First-principles data

According to r²SCAN+U, monoclinic MoK3F7 in Cm, no. 8 has an average spin moment per Mo atom including induced moments of 2 Bohr magnetons.